Computed values

formula & symmetry & theory & result \\
\hline
langasite-type La$_{3}$Ga$_{5}$HfO$_{14}$ & - & r2SCAN with spin–orbit coupling & valence spin splitting 21 meV; valence spin splitting coefficient α 0.21 eV Å; conduction spin splitting 0.00 meV \\
As1 Br1 Cd3 I2 & No. 6 & r2SCAN with spin–orbit coupling & valence spin splitting 0.00 meV; valence spin splitting coefficient α 0.06 eV Å; conduction spin splitting 6 meV; conduction spin splitting coefficient α 0.32 eV Å \\
Mg2 Mo1 N4 W1 & No. 187 & r2SCAN with spin–orbit coupling & valence spin splitting 0.00 meV; conduction spin splitting 1 meV \\
Ba2Pd(AsO4)2 & C2/m & r2SCAN with spin–orbit coupling & valence spin splitting 0.00 meV; valence spin splitting coefficient α 0.00 eV Å; conduction spin splitting 0.00 meV; conduction spin splitting coefficient α 0.00 eV Å \\
Cs2 Sn1 Zn1 & No. 63 & r2SCAN with spin–orbit coupling & valence spin splitting 0.00 meV; valence spin splitting coefficient α 0.00 eV Å; conduction spin splitting 0.00 meV; conduction spin splitting coefficient α 0.00 eV Å \\
MgIn$_{2}$S$_{4}$ (magnesium indium sulfide) & No. 2 & r2SCAN with spin–orbit coupling & valence spin splitting 0.00 meV; valence spin splitting coefficient α 0.00 eV Å; conduction spin splitting 0.00 meV; conduction spin splitting coefficient α 0.00 eV Å \\
Ag$_{3}$PO$_{4}$ (silver orthophosphate) & No. 161 & r2SCAN with spin–orbit coupling & valence spin splitting 6 meV; valence spin splitting coefficient α 0.09 eV Å; conduction spin splitting 0.00 meV \\
La2 Rb3 S6 Y1 & No. 12 & r2SCAN with spin–orbit coupling & valence spin splitting 0.00 meV; valence spin splitting coefficient α 0.00 eV Å; conduction spin splitting 0.00 meV; conduction spin splitting coefficient α 0.00 eV Å \\
Au1 Cl2 I1 Rb4 & No. 10 & r2SCAN with spin–orbit coupling & valence spin splitting 0.00 meV; valence spin splitting coefficient α 0.00 eV Å; conduction spin splitting 0.00 meV; conduction spin splitting coefficient α 0.00 eV Å \\
Cd2 Mg2 Rb1 Sb3 & No. 115 & r2SCAN with spin–orbit coupling & valence spin splitting 13 meV; valence spin splitting coefficient α 0.24 eV Å; conduction spin splitting 0.00 meV \\
Al1 B2 Li1 O5 & No. 15 & r2SCAN with spin–orbit coupling & valence spin splitting 0.00 meV; valence spin splitting coefficient α 0.00 eV Å; conduction spin splitting 0.00 meV; conduction spin splitting coefficient α 0.00 eV Å \\
H2 Mg4 O6 Zn1 & No. 164 & r2SCAN with spin–orbit coupling & valence spin splitting 0.00 meV; valence spin splitting coefficient α 0.00 eV Å; conduction spin splitting 0.00 meV; conduction spin splitting coefficient α 0.00 eV Å \\